DFT results

Zr2Ge(10-10) surface (#189), 6.4 Å thick film by HSE06 => work function 3.8 eV
Sr2NbO4(100) surface (#139), 4.0 Å thick film by r2SCAN => work function 2.4 eV
Ag2CuAl4(110) surface (#44), 11.3 Å thick film by r2SCAN => work function 4.3 eV
SrPdIn4(100) surface (#11), 4.4 Å thick film by PBEsol => work function 3.7 eV